Computed values

Li2O (Pnma), (010) surface, 6.2 Å film
functional: HSE06
surface energy: 0.78 J/m²

Cr2Pd6Ni (Fmmm, #69)
functional: PBEsol+DMFT
remark: not the ground state
computed band gap: 0.00 eV

BeCdSe2 (I-42d)
functional: PBEsol
volume: 21.7 Å³ per atom

Hf5In (10-10) (P-62m, #189), 18.8 Å thick film
functional: HSE12
work function: 3.08 eV

ordered WGe0.5Si1.5 (P21/m, #11), Al_Ge defect, 1/4 substitution
functional: r2SCAN
substitution energy: -0.75 eV

Hf5NbRu4 (P4/mmm), (101) surface, 12.6 Å film
functional: optB88-vdW
density of states within about 0.2 eV of the Fermi level: 0.595 states/eV per atom

MgScNi (P31m), Cu substituting for Ni (9-fold site), 1 in 9
functional: PBEsol
substitution energy: 0.32 eV

potassium lanthanum sulfide (11-20) (R-3m, #166), 6.4 Å thick film
functional: PBEsol
ionization potential: 4.17 eV

LiUN2 (I41/amd, #141)
functional: LDA
density of states within about 0.4 eV of the Fermi level: 1.022 states/eV per atom
spin polarisation near the Fermi level: 58.41 %
largest spin moment on one atom: 0.785 μB

Sr4GeSeI2 (P2/m, #10), V_Ge^{×} defect, supercell size: 32 atoms, reference: pure elements
functional: AM05
remark: doubtful: it includes the strain energy of another functional's geometry
formation energy: 3.43 eV

Ba2MgBi2 (Ibam, #72)
functional: PET-OMat-S (machine-learned potential)
volume: 40.6 Å³ per atom

FePd6Al (P4/mmm, #123), Al_Fe^{×} defect, 32-atom supercell
functional: r2SCAN
mean outward shift of the defect site's first shell of neighbours: 0.002 Å
largest shift of a host atom: 0.007 Å

A15 V3Au
functional: r2SCAN+D3(BJ)
density of states within about 0.4 eV of the Fermi level: 1.316 states/eV per atom

MnPtCuAl, (110) thin film, ca. 11 Å thick, outermost aluminum exchanged for indium
functional: HSE06
computed band gap: 0.00 eV

WSnS2Te2 (Cm, #8), free-standing 2D crystal, 3 monolayers
functional: LDA
density of states within about 0.2 eV of the Fermi level: 0.387 states/eV per atom

Ta2Mo2CN (11-20) (P-3m1, #164), 9.3 Å thick film
functional: LDA
computed band gap: 0.00 eV